DFT results

Formula; Space group; Functional; Result
Sn2Pb2SSe2Te; Pmm2; PET-OMat-S (machine-learned potential); highest zone-centre vibration of the computed cell 185.4 cm⁻¹
Ca₂Au₂AsBi; P3m1; DFT-r2SCAN; lowest optical phonon at the zone centre (negative if imaginary) 47.71 cm⁻¹